Computed values

According to r2SCAN meta-GGA, the V4SiSb2 (101) surface [I4/mcm] (10.5-Å-thick slab) has a density of states within about 0.2 eV of the Fermi level of 0.817 states/eV per atom.
At the DFT (PBEsol) level, an O atom occupying a N lattice site (next to 4 Ga) in ordered Ga0.8Al0.2N [Imm2] (1 out of 25) shows a substitution energy of -0.78 eV.
At the PBEsol+DMFT level, B2 ScCo shows a largest lasting moment of a d shell in the paramagnet of 0.179 μB and a largest instantaneous moment of a d shell of 1.354 μB.
According to rev-vdW-DF2, the (10-10) surface of Mg2Y3In [P-3m1] (9.1 Å film) (remark: doubtful: it includes the strain energy of another functional's geometry) has a surface energy of 1.18 J/m².
According to HSE06 hybrid DFT, Cu substituting for Hg in Hg2Zn5Se7 [Imm2] (1 in 4) (remark: doubtful: it includes the strain energy of another functional's geometry) has a substitution energy of 0.82 eV.
According to MS2, Te substituting for Pb (3-fold site) in Pb3O4 [P42/mbc] (1 in 12) (remark: doubtful: it includes the strain energy of another functional's geometry) has a substitution energy of 0.38 eV.
According to SevenNet-0 (machine-learned potential), TiCu2F8 [P-3m1] has a volume of 12.3 Å³ per atom.
According to N12-SX, the (100) surface of Zn2AlNO2 [Cmc21] (4.7 Å film) has an ionization potential of 6.06 eV.